Calculated properties

Formula & Space group & Case & Theory & Remark & Result \\
\hline
dissociation of adsorbed CH$_3$NCH into adsorbed CH$_3$N and CH on the Al-terminated NiAl(100) surface & - & - & optB88-vdW//rev-vdW-DF2 & not checked against measurements & reaction energy at infinite separation of the adsorbed species -0.13 eV \\
silicon dangling bond with two Si neighbors and one O neighbor, near the interface between Si(001) and SiO$_2$ & - & 1.2 Å into the Si from interface 1, total charge 0, reaction: Si-H + HCl → Si-Cl + H2 & HISS & one path at one site in one model; the reactants have a lower arrangement; not checked against measurements & E$_a$ (forward) 1.07 eV; energy change of the reaction (products minus reactants) -1.29 eV \\
rhombohedral LAO & R$\bar{3}$c & strontium dopant on a lanthanum site, net spin 1 μB at charge 0 and 0 μB at charge -1 & DD-r2SCAN & - & transition level ε(0/−1) measured from the VBM 0.64 eV; transition level ε(0/−1) measured down from the CBM 5.60 eV \\
beta-gallium(III) oxide & - & palladium dopant on a gallium site, on the Ga site with 6 O neighbours at a mean 2.00 Å, net spin 0 μB at charge +1 and 1 μB at charge 0 & HSE & - & mass-weighted atomic displacement between the relaxed +1 and 0 charge states 1.94 amu^½ Å; largest shift in atomic position between the relaxed +1 and 0 charge states 0.23 angstrom \\
gaseous AlMe(nPr) & - & name: methyl(propyl)aluminium & G0W0@ωB97X-D3(BJ)//ωB97X-D3(BJ) & not checked against measurements & binding energy of occupied level 13 counted down from the HOMO, degenerate levels counted once 21.8 eV; binding energy of occupied level 14 counted down from the HOMO, degenerate levels counted once 24.8 eV \\
interstitial Ag atom in a-SiO$_2$ with an OH:Si ratio of 1:6 & - & charge +2, Fermi level at mid-gap, mean over cells' lowest sites & HSE06 on r2SCAN geometries & not checked against measurements; the glass is a bond-switching model; an electronic state is unsure; this method may prefer other sites & solution energy (atomic Ag reference) 2.75 eV \\
homogeneous gas-phase protolytic reaction between SnCl$_4$ and CH$_3$SH producing Sn(CH$_3$S)Cl$_3$ and HCl & - & - & PBE0-D3(BJ)//ωB97X-D3(BJ) & the same calculation in ωB97M-V missed its lab check on activation energies & ΔH‡ (298 K, singlet path, vs. separated reactants) 32.0 kJ mol⁻¹ \\
4H-SiC & P63mc & F on C's site next to vanadium (V, which isn't a vacancy) on Si's site, 4H polytype, charge -1, spin 3/2, on the hexagonal site of Si and the quasi-cubic site of C, about Cs symmetry, nucleus: V with 1 F at 1.97 Å and 3 C at 2.04 to 2.13 Å, part of the defect and with the most spin & r2SCAN on HSE06 geometries & not checked against measurements & eQV_zz/h (⁵¹V) 6.55 MHz \\
cleavage of the TaCl$_3$(NiPr$_2$)–Cl bond in gas-phase TaCl$_4$(NiPr$_2$) & - & - & ωB97M-V//ωB97X-D3(BJ) & not checked against measurements & dissociation energy at 0 K 3.59 eV \\
amorphous Ga-Zn-O with Ga:Zn = 5:1 & - & O atom (bonded to 4 Ga; to 3 Ga without the defect; 2.94 Å from the defect) at an O vacancy with one H 2.9 Å away (charge -1; as H on metal; the missing O was bonded to 3 Ga; the metals nearest to the vacant site are Ga at 1.6 Å, Ga at 1.6 Å, Ga at 2.1 Å, Ga at 3.4 Å and Ga at 3.4 Å) & r²SCAN & not checked against measurements; a learned potential made the glass; metals trap two of the electrons; without the cell's charged background, about 0.2 eV higher per unit of positive charge; with the core hole its sign may differ & ΔE$_B$(O 1s, initial state) with respect to the pristine-film O average -0.29 eV; O 1s binding energy shift without final-state effects, relative to the same atom in the absence of the defect 0.29 eV \\
Al2O3 on Al0.25Ga0.75N(0001) & - & O atom (bonded to 3 Al at 1.78 to 1.90 Å; 2.3 Å from the defect's centre; 3.3 Å into the amorphous Al2O3 from the interface at the N face (000-1) of Al0.25Ga0.75N) at an O vacancy (charge 0; 1.7 Å into the amorphous Al2O3 from the interface at the N face (000-1) of Al0.25Ga0.75N) in a stack & PBEsol ΔSCF on HSE06 geometries & atoms' shifts narrowly missed their lab check; one small model of the interface; the glass has partly ordered; atoms move off their sites; a bond of the stack has broken & ΔE$_B$(O 1s) referenced to the average line position inside the a-Al$_2$O$_3$ layer without the defect 0.34 eV; initial-state part of ΔE$_B$(O 1s) w.r.t. the mean E$_B$ of interior sites in amorphous Al$_2$O$_3$ with the defect absent 0.34 eV; final-state contribution to the O 1s core-level shift relative to the mean line inside defect-free amorphous Al$_2$O$_3$ 0.00 eV \\
Al$_2$O$_3$/Ge(001) & - & O atom (bonded to 1 Ge at 1.84 Å and 2 Al at 1.85 to 1.92 Å; 1.8 Å from the defect's centre; 1.5 Å into the amorphous Al2O3 from the interface) at a Ge dangling bond (backed by three Ge) (charge +1; 0.3 Å into the Ge from the interface) in a stack & r2SCAN ΔSCF on HSE06 geometries & atoms' shifts narrowly missed their lab check; one small model of the interface; includes a wider rearrangement of the stack & E$_B$(O 1s, with defect) − E$_B$(O 1s, same atom without defect) 2.09 eV \\
an extra Ta atom in organosilicate glass (SiCOH) with two methyl groups to three Si & - & charge +2, Fermi level at mid-gap, mean over cells' lowest sites & PBEsol on r2SCAN geometries & not checked against measurements; the glass is a bond-switching model & heat of solution relative to bulk Ta 5.58 eV; solution energy (atomic Ta reference) -3.35 eV \\
H at an O vacancy site in amorphous In Si oxide with In and Si in the atomic ratio 14:1 & - & charge -1, with H bonded to In at 1.83 Å, In at 2.03 Å, and 2.68 Å from the nearest O & r²SCAN & a learned potential made the glass; this method's wavenumbers just missed their lab check & highest-frequency H vibrational mode (harmonic) 1586 cm^-1; net atomic charge of H from Bader analysis -0.49 e \\
the aqueous cleavage of the Si-Si bond of SiH3-SiH3 (a cluster model of silicon) by HF2⁻ & - & 2 further explicit waters, etchant at 1 mol/L, associative path & ωB97M-V/C-PCM//B3LYP-D4 & this method missed its lab check & reactant-complex free energy at 25 °C, referenced to the free reactants 32.4 kJ mol⁻¹; relative Gibbs energy of TS1 (Si-F formation, 25 °C, separated reactants taken as zero) 65.5 kJ mol⁻¹; ΔG of the first intermediate (adduct) vs. separated reactants at 25 °C 60.0 kJ mol⁻¹; Gibbs free energy of the second intermediate (bond cleaved, new group on the central atom) relative to the separated reactants at 25 °C 88.3 kJ mol⁻¹; ΔG(separated reactants → TS3, 25 °C) for Si–F formation coupled with 3 H transfers 94.3 kJ mol⁻¹; relative Gibbs energy of the post-reaction complex (25 °C, separated reactants as zero) -78.3 kJ mol⁻¹ \\
amorphous In-Ga-Zn oxide (In:Ga:Zn = 1:4:1) & - & O atom (neighbours Ga at 1.85 Å (which has 4 O), Ga at 1.85 Å (4 O), Ga at 1.92 Å (5 O)), defect-free, quenched sample 1, 1 eV broadening, energy scale calibrated to ZnO's measured peak & LAK with a full core hole on r2SCAN geometries & not checked against measurements; a learned potential made the glass & O K-edge XAS cross section at the maximum of the sole peak 1.21 Mb \\
bare, unpassivated ($\bar{1}$11) surface of the monoclinic polymorph of HfO$_2$ & - & Cl atom (bonded to Cl, and to Hf of the surface) of intact adsorbed Cl2, coverage 0.76 per nm² & r2SCAN ΔSCF on r2SCAN+rVV10 geometries & not checked against measurements; at best metastable, as a reacted form is lower & initial-state Cl 2p3/2 CLS vs Cl bonded to Cl in Cl$_2$(g) 1.04 eV \\
platinum (Pt) & Fm$\bar{3}$m & interstitial bromine atom, most stable site, Br next to 4 Pt & r²SCAN & run without spin, though r2SCAN would give the crystal moments & partial charge on bromine from Bader analysis 0.24 e; QTAIM atomic basin volume of Br 12.9 Å^3 \\
inward diffusion of P at the TiN(100) surface & - & 1.4 P atoms/nm², from its most stable site on the surface to that 2.15 to 4.3 Å deep & r2SCAN+rVV10 on rescaled rev-vdW-DF2 geometries & not checked against measurements; the saddle leads to a state with a displaced host atom & zero-point-exclusive overall barrier height 9.75 eV \\
aluminum nitride (AlN) & - & scandium dopant on an aluminum site complexed with a vacant aluminum site, net spin 2 μB at charge -1 and 1 μB at charge -2 & DD-r2SCAN & such values missed their lab check & vertical emission energy for radiative capture of an electron by the defect in charge state -1 2.84 eV; vertical photoionisation energy for electron release from charge state -2 4.51 eV; vertical photoluminescence energy for hole capture at charge -2 2.14 eV; vertical valence-band-to-defect transition energy, initial charge -1 3.81 eV \\
Ta2Si & I4/mcm & free-standing 1.03 nm thick (100) film, 10 atomic layers, both faces Si-terminated, 300 K, current along [010] & RPBE on rescaled r2SCAN geometries & not checked against measurements & ballistic conductance normalised to width 3.71 G₀/nm; specific ballistic conductance G$_b$/A 0.277 ×10¹⁵ S/m²; bulk-normalized ballistic conductance per area 0.692; σ/σ$_{bulk}$ (same constant τ) 0.572 \\
a regular Si-O bond near the interface of Si4O5N2 on Si(001) & - & 1.4 Å into the amorphous Si4O5N2 from interface 1, total charge 0, reaction: among the atoms of Si-O + H2, a step that breaks H-H and forms Si-H and O-H & HSE & one path at one site in one model; the products have a lower arrangement; not checked against measurements & E$_{FS}$ relative to neutral site + H$_2$(g) 1.55 eV \\
ring cyclo[C(CH$_3$)(SiI$_2$)CHCHCHCH] going to MeCp plus SiI$_2$, all adsorbed, on the Sc/Si-terminated ScSi(010) facet (axes c < a < b) & - & - & harmonic transition-state theory on r2SCAN+rVV10//rev-vdW-DF2 & the same calculation in rev-vdW-DF2 missed its lab check on barriers; a pose with a barely broken bond is lower; the path may rise further; only an estimate, as no saddle converged; a reactant or product has no intact minimum; further bonds break past the saddle & log10 k$_f$(200 °C) in s⁻¹ 8.0; log10 k$_f$(300 °C) in s⁻¹ 8.5; log10 k$_f$(400 °C) in s⁻¹ 9.0 \\
the aqueous cleavage of the Sn-O bond of Sn(OH)3-OSn(OH)3 (a cluster model of SnO2) by HF2⁻ & - & 6 further explicit waters, etchant at 1 mol/L, a path on which the metal first binds the new group & PBE0-D3(BJ)/SMD//B3LYP-D4 & this method missed its lab check; no saddle was found, so a constrained structure stands in for it; includes the metal's uptake of water; the metal may hold too few waters; forms with a further bridge, which can be much lower, were left out & G$_{rel}$ of the 4th TS (Sn–O bond-breaking step, 25 °C, separated reactants as reference) -86.5 kJ mol⁻¹ \\
bare Ni(111) & - & ordered monolayer of the sulfonic acid C12H26O3S (R-SO3H → RSO3* + ½ H2, R = dodecyl) & BEEF-vdW on rev-vdW-DF2 geometries & not checked against measurements; a small difference, which magnifies errors & incremental reaction energy per added molecule (3.21 → 3.85 nm⁻², negative if exothermic) -0.3 eV; incremental reaction energy per added molecule (3.85 → 4.81 nm⁻², negative if exothermic) -2.6 eV \\
cubic yttria & Ia$\bar{3}$ & aluminum dopant on an yttrium site complexed with an aluminum dopant on an yttrium site, charge +1, spin 1/2, on the Y site with 6 O at a mean 2.28 Å and the Y site with 6 O at a mean 2.28 Å, about C1 symmetry, nucleus: Y with 6 O at 2.22 to 2.38 Å, 4.68 Å from the atom with the most spin & PBEsol on HSE06 geometries & a lower, rearranged state exists; the isotropic part lacks core polarization & isotropic HFCC of ⁸⁹Y -1.13 MHz; ⁸⁹Y uniaxial hyperfine constant (A∥ − a$_{iso}$)/2 -1.45 MHz \\
bilayer of H-MoSeTe (Se-Mo-Te from the bottom) on H-MoSeTe (Te-Mo-Se from the bottom) sliding from AbA BaB to AbA CbC stacking & - & sites lettered from the bottom, anions in capitals & rev-vdW-DF2 & not checked against measurements; sensitive to the choice of valence shells & interlayer binding energy E$_b$ (AbA BaB stacking) 22.74 meV/Å²; barrier to interlayer sliding (initial stacking AbA BaB) 21.43 meV per unit cell; area-normalised barrier to interlayer sliding from AbA BaB stacking 2.129 meV/Å²; sliding energy barrier from AbA CbC stacking 12.98 meV per unit cell; interlayer τ$_{max}$ (sliding from AbA BaB) 480 MPa \\
bilayer of HfSSe (S-Hf-Se from the bottom) sliding from AbC AcB to AbC BaC stacking & - & sites lettered from the bottom, anions in capitals & r2SCAN+rVV10 & not checked against measurements & energy barrier for layer sliding, leaving AbC AcB stacking 10.92 meV per unit cell; max. interlayer shear stress τ$_{max}$ leaving AbC BaC stacking order 266 MPa \\
Ir(111)-(2×2) with 0.25 ML of O in fcc sites & - & surface Ir atom (bonded to H and 9 Ir; 1.2 Å below the adsorbate-free surface's top heavy atom) beside intact adsorbed SiH2(NMe2)2, coverage 0.98 per nm² & r2SCAN ΔSCF on r2SCAN+rVV10 geometries & its lab check passed, but had no case like this; at best metastable, as a reacted form is lower & Ir 4f7/2 binding energy (referenced to the Fermi level, calibrated to one measured line) 60.45 eV; Ir 4f7/2 core-level shift with respect to the substrate line -0.36 eV; Ir 4f7/2 BE shift from the substrate line (initial-state part only) -0.47 eV; final-state component of the Ir 4f7/2 CLS (referenced to the substrate line) 0.11 eV \\
hydroxylated α-Al2O3(0001), with 15.3 bridging OH per nm² & - & band of the bend of OH bonded to two Al and Ru (the higher in wavenumber of 2 such; one mode per cell) at the reacting site after the step Ru(chd)(CO)3 → Ru(chd)(CO)2* + CO (chd = 1,3-cyclohexadiene), 1.4 nm² cell & rev-vdW-DF2 & such values missed their lab check in r2SCAN+rVV10; the product may have lower forms & ω$_{harm}$ 1107 cm^-1 \\
α-stannous oxide & P4/nmm & vacant oxygen site complexed with an interstitial hydrogen atom, charge +1, Cs but nearly D2d symmetry, local vibrational mode: the highest of 3 & PBEsol at r2SCAN's lattice & the H fills the vacancy & harmonic vibrational frequency (72-site supercell, single k-point) 833 cm^-1 \\
Ga-substituted polar orthorhombic ZrO$_2$ with Ga on 6.25% of cation sites and 1.56% of the O sites vacant to compensate it & - & clamped to the polar phase's (001) plane at -1% biaxial strain, in its own lowest orientation, one quasi-random Zr30Ga2O63 cell & r2SCAN+rVV10 & not checked against measurements & shortest cell edge in the pseudocubic setting 5.000 angstrom; intermediate axis length of the pseudocubic unit cell 5.109 angstrom; longest cell edge in the pseudocubic setting 5.208 angstrom \\